Simulation summary

DFT-r2SCAN run on zincblende boron phosphide (F-43m), zirconium dopant on a boron site finished: nearest-neighbour Zr–P distance, charge state +1 = 2.28 angstrom, displacement of Zr from the lattice site in charge state +1 = 0.88 angstrom, nearest-neighbour Zr–P distance, charge state 0 = 2.33 angstrom, displacement of Zr from the lattice site in charge state 0 = 0.86 angstrom